Computed values

When V_{N} (q = 0) (site 1 of 4) in Zr₃Nb₅C₄N₄ [#1] (32-atom supercell) is calculated with mTASK, the density of states within about 0.4 eV of the Fermi level is 0.290 states/eV per atom.